PBEsol+SOC gives CoIrNiAl in Pmmm a net magnetic moment μ of 0.35 μB per atom.
HSE06+D3 gives phosphonium bromide (PH4Br) in P4/nmm, #129 a calculated band gap Eg of 5.30 eV.
GGA-PBEsol gives V3Re4Si in Pmmm, #47 an average volume per atom of 13.4 Å³/atom.
GGA-PBEsol predicts that Sn4PbMgSe6 in C2/m, #12 has an average volume per atom of 25.9 Å³/atom.
r²SCAN gives Sc3MnPd4 in P4/mmm, #123 a net magnetic moment μ of 0.45 μB per atom.
GW (G0W0 from r2SCAN) predicts that W3MoO12 in I4mm, #107 (-1.2% uniaxial deformation along [100]) (remark: doubtful) has an extinction coefficient at 589 nm of 0.054.
rev-vdW-DF2 predicts that ScHSSe in Cmc2_1, #36 has a directional harmonic mean hole mass ⟨1/mh*⟩⁻¹ of 0.481 m_e and a median energy of optical transitions of 4.439 eV.
LDA predicts that HfTi2SiO8 in Immm, #71 has a calculated min. direct gap of 1.818 eV.
r²SCAN gives Gd3Ag3Si2Ge in P-62m, #189 a transverse wave speed cT in a polycrystalline solid of 2.541 km s⁻¹ and a θD^el of 305.9 K.
r²SCAN predicts that Ta3NbO10 in Cm (+0.8% biaxial strain in the (001) plane) (remark: doubtful) has a directional harmonic mean hole mass ⟨1/mh*⟩⁻¹ of 2.163 m_e.
PET-OMat-S (machine-learned potential) gives Pb5Se4Te in Immm, #71 a bulk modulus of 43 GPa.
GGA-PBEsol predicts that CeFeSi in P4/nmm (+2.25% biaxial strain in the (001) plane) has a cell parameter a of 4.082 angstrom, a cell length c of 6.471 angstrom, a crystallographic density Dx of 6.900 g/cm³, an average nearest-neighbor distance of 2.524 angstrom, a minimum first-shell distance around Fe of 2.353 angstrom and a maximum distance from Fe to its first-shell neighbors of 2.353 angstrom. In experiments on unstrained CeFeSi (tetragonal, P4/nmm), a = 4.062, c = 6.752 Å (X-ray diffraction).
HISS predicts that ScMnH5 in C2/c, #15 (remark: doubtful: the run may have ended in a false, metastable or unconverged electronic or spin state) has an electronic DOS in a window of about ±0.4 eV centered on the Fermi energy of 0.090 states/eV per atom.
HSE06+D3 gives PdN2F14 in I4/m, #87 (biaxial ε∥ = +3%, (001) plane) a calculated band gap Eg of 4.73 eV.
GFN1-xTB (tight binding) predicts that Si2CN4 in Aea2, #41 (+1% uniaxial deformation along [010]) has a calculated min. direct gap of 3.966 eV.
HSE06+BSE gives neon (Ne) in Im-3m, #229 (biaxial ε∥ = +3%, (001) plane) a binding energy Eb of the lowest-energy direct exciton of 3.931 eV, a spectral position of the lowest-energy bright exciton of 10.74 eV and a n_BSE(589 nm) of 1.163. Experiment gives unstrained Ne (solid, Fm-3m) an exciton binding energy of 4.1 eV (Frenkel exciton, gap minus lowest exciton energy).
HSE predicts that SrYF5 in Immm, #71 has a crystallographic density Dx of 3.236 g/cm³, an average nearest-neighbor distance of 2.187 angstrom, a cell parameter a of 4.295 angstrom, a lattice parameter b of 7.220 angstrom, a cell length c of 8.985 angstrom and a mean distance d_avg of the 6 nearest atoms from the Y site of 2.160 angstrom.
SevenNet-l3i5+D3(BJ) (machine-learned potential) gives C24F16N2 in P2_1/c, #14 a modulus of rigidity (Hill average) of 3.22 GPa, a VRH Young's modulus of 8.79 GPa and a polycrystalline Poisson's ratio ν (Hill average) of 0.365.
mBEEF gives L12 TiPd3 in Pm-3m, #221 an electronic DOS in a window of about ±0.2 eV centered on the Fermi energy of 0.409 states/eV per atom and a ⟨vF⟩ of 2.475 10⁵ m/s.
r²SCAN gives Hf2Ni4ZnGa in P-3m1 (-0.8% uniaxial strain along [1-100]) an electronic DOS in a window of about ±0.2 eV centered on the Fermi energy of 0.608 states/eV per atom, an E_strained − E_unstrained of 0.476 meV per atom and a σ (uniaxial, tension positive) of -1.365 GPa.
MN12-SX gives MgMnF6 in P312, #149 a net magnetic moment μ of 0.38 μB per atom.
r²SCAN predicts that Nb2Co2GeGa in Pmc2_1, #26 has a heat of formation of -0.35 eV per atom.
GGA-PBEsol gives Zr12ScAl5N6 in P-62m, #189 a heat of formation of -1.18 eV per atom.
r2SCAN+rVV10 gives rhombohedral BiFeO3 in R3c (+6.75% shear strain between [1-100] and [0001]) a net magnetic moment μ of 0.00 μB per atom. Experimentally, BiFeO3 (perovskite) has a saturation moment per atom of 0.01 μB (in a saturating field, 5 K, weak ferromagnetism of canted antiferromagnet, epitaxial film, SQUID magnetometry).
HSE gives Ca2CoNi3P4 in P-4m2, #115 an electronic DOS in a window of about ±0.2 eV centered on the Fermi energy of 0.250 states/eV per atom, a spin polarisation near the Fermi level of -6.54 % and a maximum spin magnetic moment on a single atom of 1.825 μB.
GGA-PBEsol gives SrB2S4 in R-3, #148 (+3% equibiaxial strain in (0001), other strain components zero) a calculated min. direct gap of 2.819 eV.
HSE gives Ti2NbNi3Cu3Al3 in Imm2 (at 5 GPa) a calculated band gap Eg of 0.00 eV.
GGA-PBEsol predicts that CuInSi2O6 in R3, #146 (remark: doubtful: the gap is so narrow that the bands may be inverted) has a directional harmonic mean hole mass ⟨1/mh*⟩⁻¹ of 3.709 m_e.
HSE gives Sc2Mn3Fe in P6_3/mmc, #194 a calculated band gap Eg of 0.00 eV.
GGA-PBEsol gives Rb2PbSe2O8 in R-3m, #166 an average electron effective mass of 0.62 m_e.
HISS gives Cd2InTaO6 in R3, #146 (cell parameters taken from Mn2InTaO6) a calculated band gap Eg of 5.16 eV.
GGA-PBEsol predicts that CdH12TeO9 in R3, #146 has a c33 of 56.90 GPa, a c44 of 11.10 GPa, a polycrystalline Poisson's ratio ν (Hill average) of 0.324, a polycrystalline longitudinal elastic wave velocity vl of 4.395 km s⁻¹, a transverse wave speed cT in a polycrystalline solid of 2.244 km s⁻¹ and a θD^el of 358.2 K.